{"compound": "the reaction MoCp2Cl2* → Mo(cyclo[CCHCHCHCH])CpCl2* + H* on Mo(110) precovered with 9.1 CO per nm²", "system": "1.75 nm² cell", "method": "rev-vdW-DF2", "d(C–H) at the transition state for the bond being cleaved [Å]": 1.50, "transition-state imaginary-mode wavenumber with immobile slab atoms, sign dropped [cm⁻¹]": 1006, "Q_ads^TS (Bader, net) [e]": -0.23, "ZPE difference between transition state and initial state [eV]": -0.17}
{"compound": "clean Si(100) with a buckled-dimer p(2×2) reconstruction", "system": "reaction Zr(NEtMe)4 → Zr(NEtMe)3* + NEtMe* (dissociative adsorption), computational cell spanning 1.18 nm^2", "method": "r2SCAN+rVV10", "remark": "this method missed its lab check on barriers; a higher saddle may lie on the way; crowded by its periodic images; the saddle covers only a later part of the step; the saddle covers only part of the step", "activation barrier for the reverse reaction [eV]": 0.19}
{"compound": "amorphous Ga-Zn oxide (Ga:Zn = 1:1)", "system": "O atom (bonded to 2 Ga and 2 Zn; to 2 Ga and 1 Zn without the defect; 3.88 Å from the defect) at interstitial H (charge -1; as H on metal; nearest metals Zn at 1.7 Å, Zn at 1.7 Å, Zn at 3.2 Å, Ga at 3.3 Å and Ga at 3.3 Å)", "method": "r²SCAN", "remark": "not checked against measurements; a learned potential made the glass; usually not the lowest form at this charge; without the cell's charged background, about 0.2 eV higher per unit of positive charge; with the core hole its sign may differ", "O 1s BE shift (initial state only) vs. mean O BE of the defect-free film [eV]": -0.23, "initial-state chemical shift of the O 1s XPS binding energy from the same atom's defect-free value [eV]": 0.09}
{"compound": "amorphous SiO2 with a surface OH density of 4.1 nm⁻²", "system": "reaction O-H* + O-Zr(NEt2)3* → (O)2Zr(NEt2)2* + HNEt2 (later ligand exchange; following O-H* + Zr(NEt2)4 → O-Zr(NEt2)3* + HNEt2; the grafted Zr is bonded to one O of the surface), computational cell spanning 1.45 nm^2", "method": "HSE06-D3(BJ)//r2SCAN+rVV10", "remark": "one patch of a glass that a learned potential made", "calculated HOMO–LUMO gap of the thin slab before reaction (including surface states) [eV]": 4.68, "pre-reaction HOMO level of the slab relative to E_vac [eV]": -5.84, "slab LUMO energy relative to vacuum before the reaction step [eV]": -1.16, "calculated E_gap (thin slab, incl. surface states, TS) [eV]": 4.89}
{"compound": "gaseous BH", "system": "name: boron monohydride", "method": "binary-encounter-Bethe (BEB) theory on G0W0 levels//ωB97X-D3(BJ)", "remark": "not checked against measurements", "10 eV total electron ionisation (EI) cross-section [Å²]": 0.0480, "12 eV total electron ionisation (EI) cross-section [Å²]": 0.403, "15 eV total electron ionisation (EI) cross-section [Å²]": 0.877, "20 eV total electron ionisation (EI) cross-section [Å²]": 1.53, "30 eV total electron ionisation (EI) cross-section [Å²]": 2.39, "50 eV total electron ionisation (EI) cross-section [Å²]": 2.87}
{"compound": "conversion of adsorbed CHC(O)CCHO and adsorbed oxygen into adsorbed CC(O)CCHO and adsorbed OH on Ir(100)", "method": "RPBE//rev-vdW-DF2", "remark": "not checked against measurements", "energy of reaction with all species adsorbed separately [eV]": 0.27}
{"compound": "gas-phase reaction MoH2Cp2 + Si(NH2)4 → MoH(NHSi(NH2)3)Cp2 + H2", "system": "second reactant: a molecular model of an amino group; surface modeled: silicon nitride", "method": "ωB97X-D3(BJ)", "entropy of reaction at 298 K and 1 bar [J/(mol K)]": -44.1, "reaction zero-point energy change ΔE_ZPE [kJ mol⁻¹]": -18.4}
{"compound": "hydroxylated wurtzite ZnO(10-10) slab with surface densities of 3.0 terminal OH, 3.0 bridging OH and 3.0 H2O per nm²", "system": "W atom (in F5W; bonded to 5 F, and to O of the surface) of the adsorbed product of the step O-H* + WF6 → O-WF5* + HF, 0.75 nm⁻² coverage", "method": "r2SCAN ΔSCF on r2SCAN+rVV10 geometries", "remark": "not checked against measurements; the product may have lower forms; less sure for a transition metal in a compound", "initial-state term of ΔEB(W 4f7/2) relative to W attached to 6 F in WF6 gas [eV]": -2.09}
{"compound": "ZnO (space group P6_3mc) doped with 5.9×10²⁰ cm⁻³ of Ti replacing 1.39% of the Zn atoms", "system": "periodic charge-neutral doping, pristine r2SCAN lattice constants, SOC not included", "method": "r²SCAN", "remark": "not checked against measurements", "free-electron count per dopant": 2}
{"compound": "amorphous In-Ga-Zn-O (In:Ga:Zn = 1:3:2)", "system": "Ga atom (bonded to 4 O; 2.60 Å from the defect) at interstitial H (charge -1; as H on metal; nearest metals Zn at 1.7 Å, Zn at 1.7 Å, Ga at 2.6 Å, Ga at 3.0 Å and Zn at 3.6 Å)", "method": "HSE06 on r2SCAN geometries", "remark": "such values missed their lab check; a learned potential made the glass; usually not the lowest form at this charge", "⁷¹Ga C_Q [MHz]": 7.0}
{"compound": "hydroxylated (-111)-oriented monoclinic HfO2 surface with 2.3 × 10¹⁴ terminal and 2.3 × 10¹⁴ bridging OH per cm²", "system": "band of the bend of OH bonded to Hf (one mode per cell) at the reacting site after the step O-H* + RuCp2 → O-Ru(C5H5)* + CpH, slab model with a cell area of 1.3 nm²", "method": "r2SCAN+rVV10", "remark": "the product may have lower forms", "relative weight of the specified vibration in the band [%]": 78}
{"compound": "aqueous Sc-O scission with the HF/H3O⁺ pair as the etchant (ScCl2(H2O)-OSc(OH)2(H2O) cluster for Sc2O3)", "system": "via initial addition of the incoming ligand to the metal, 1 M etchant as a preformed complex, 3 added explicit waters", "method": "ωB97M-V/C-PCM//B3LYP-D4", "remark": "this method missed its lab check; includes the metal's uptake of water; the metal may hold too few waters; forms with a further bridge, which can be much lower, were left out", "G(reactant complex) − G(separated reactants) at 25 °C [kJ mol⁻¹]": -213.2, "G(TS1) − G(separated reactants) for Sc–F formation at 25 °C [kJ mol⁻¹]": -188.3, "G(intermediate) − G(separated reactants) at 25 °C (bond intact, new non-aqua ligand on the metal) [kJ mol⁻¹]": -240.9, "Gibbs energy of the Sc–O cleavage transition state (TS2) at 25 °C measured from the reactants at infinite separation [kJ mol⁻¹]": -205.2, "ΔG(separated reactants → product complex) at 25 °C [kJ mol⁻¹]": -241.5}